Simulation summary

Formula; Space group; Functional; Remark; Result
ZnGa4Sb4Te; R3m; HSE; -; "theoretical smallest direct band-gap energy Eg,dir 0.82 eV; theoretical Eg^SOC 0.58 eV"
orthorhombic CuPS; Pnma; HSE; -; "theoretical smallest direct band-gap energy Eg,dir 0.73 eV; ρ_calc 3.98 g cm⁻³; decomposition energy ΔEd (compound minus competing phases) 20 meV atom⁻¹"
margarosanite (Ca2PbSi3O9); -; HSE; -; theoretical smallest direct band-gap energy Eg,dir 5.78 eV
tetragonal KAlO2 (potassium metaaluminate); I-42d; HSE; -; theoretical smallest direct band-gap energy Eg,dir 5.90 eV
monoclinic Ag2CdSiO4; Pc; HSE; -; theoretical smallest direct band-gap energy Eg,dir 1.88 eV
rhombohedral Dy6IrO12; R-3; HSE; 4f levels left out; "theoretical smallest direct band-gap energy Eg,dir 2.13 eV; theoretical Eg^SOC 1.86 eV"
Cs2NaAlP2; Ibam; HSE; -; "theoretical smallest direct band-gap energy Eg,dir 2.51 eV; theoretical Eg^SOC 2.25 eV"
tetragonal Cu2InBS4; I-4; HSE; -; "theoretical smallest direct band-gap energy Eg,dir 2.45 eV; theoretical Eg^SOC 2.45 eV"